DFT results

According to SevenNet-0 (machine-learned potential), FeRh2Pt (I-4m2, no. 119) (remark: without LO-TO splitting) has a highest Γ-point phonon frequency of 196 1/cm.

At the PET-OMat-S (machine-learned potential) level, Hf3Ru2Ir (P4/mmm, no. 123) (remark: without LO-TO splitting) shows a highest Γ-point phonon frequency of 191 1/cm.

At the MACE-MPA-0 (machine-learned potential) level, Pt2NiCu3 (I4_1/amd, no. 141) (remark: without LO-TO splitting) shows a highest Γ-point phonon frequency of 214 1/cm.

At the GGA-PBEsol level, VW3Cr4 (P4/mmm, no. 123) (remark: without LO-TO splitting) shows a highest Γ-point phonon frequency of 347 1/cm.